Calculated properties

HSE06 (partly with r²SCAN force constants) + T-matrix and Boltzmann transport run on cubic BAs [F-43m], Al_i center, q = +1, n_def = 1 × 10²⁰ cm⁻³, no scattering by free carriers (remark: the same calculation in r2SCAN missed its lab check on dopants that give free carriers; rough, as its electronic state depends on the k-points; the force constants are rough) finished: phonon thermal conductivity k_ph at room temperature for a Casimir length of 20 nm = 16.0 W/(m K), phonon thermal conductivity k_ph at room temperature for a Casimir length of 100 nm = 35.6 W/(m K), phonon thermal conductivity k_ph at room temperature for a Casimir length of 1000 nm = 66.4 W/(m K)